formula  space group  system  theory  remark  result
orthorhombic Ga5Zr3  Pmmm, #47  on the lattice of Ti3Ga5  PET-MAD-S 1.6 (machine-learned potential)  without LO-TO splitting  highest-frequency Γ mode without LO–TO splitting 311 cm⁻¹
monoclinic I5In2Rb3  C2/m, #12  -  PET-MAD-S 1.6 (machine-learned potential)  -  ΔEf -1.35 eV/atom
cubic IrMgRhSc  F-43m, #216  -  DFT (LDA)  -  density of states N(E) averaged over approximately EF ± 0.2 eV 0.415 states/eV per atom; Fermi velocity averaged over the Fermi surface 7.549 10⁵ m/s
rhombohedral In2LaO6Sc  R-3, #148  -  optPBE-vdW  without LO-TO splitting  highest-frequency Γ mode without LO–TO splitting 569 cm⁻¹
orthorhombic GeLi2Se3  Imm2, #44  -  HSE12s+SOC  -  effective mass of electrons 0.34 m₀
cubic AlMgRhTi  F-43m, #216  -  DFT (r2SCAN)  -  effective mass of electrons 1.38 m₀
tetragonal BeMgSe2  I-42d, #122  -  rSCAN  -  computed Eg (direct) 3.239 eV
orthorhombic LiNOTi  Pmmn, #59  -  BLYP  doubtful  effective mass of electrons 1.01 m₀
rhombohedral AlAs4B3  R3m, #160  at 10 GPa  hybrid DFT (HSE06)  -  volume 14.6 Å³ per atom
tetragonal TaV2  I4/mmm, #139  -  DFT (PBEsol)  -  in-plane ρ0 × λ (⊥ c) 4.487 10⁻¹⁶ Ω m²; bulk resistivity × MFP, c direction 8.370 10⁻¹⁶ Ω m²
rhombohedral BrF6K  R-3m, #166  -  AM05  -  computed Eg (direct) 4.076 eV
rutile SnO2  P42/mnm  -1% biaxial strain in the (110) plane  DFT (PBEsol)  -  energy relative to the unstrained structure 4.306 meV/atom; average in-plane stress (σxx + σyy)/2 (tensile > 0) -5.371 GPa
MgV2F6  C2/m  -  HSE06+D3(BJ)  not the ground state  computed energy band gap 3.56 eV
orthorhombic C2Si5Sn  Amm2, #38  -  GFN1-xTB (tight binding)  doubtful: it relaxed to a cell whose proportions differ from the given one's by over 8%  volume 15.9 Å³ per atom
hexagonal AuBa2Cu  P6_3/mmc, #194  +0.75% uniaxial strain along [1-100]  DFT (r2SCAN)  -  a-axis length 4.641 angstrom; lattice constant c 16.57 angstrom; ρ_calc 5.781 g cm⁻³; average distance from each atom to its closest neighbor 3.016 angstrom; shortest Au nearest-neighbour distance 2.669 angstrom; longest Au bond length in the first coordination shell 2.680 angstrom
layered perovskite F4MgRb2  -  +3% uniaxial strain along [100]  vdW-DF3-opt2  -  computed energy band gap 6.24 eV